Calculations on Ba2Se6TiZr (Pmm2) with DFT (PBE) yield an a-axis lattice constant of 5.179 Å, a b-axis lattice constant of 10.24 Å, a cell length c of 5.272 Å, a ρ of 5.271 g/cc, a mean nearest-neighbour distance of 2.728 Å and a distance from zirconium to the closest atom in its first coordination shell of 2.558 Å.
With DFT (PBEsol), we obtain for Ge3Pb (P-4m2) (keeping the SnGe3 lattice) a bulk elastic modulus of 65 GPa.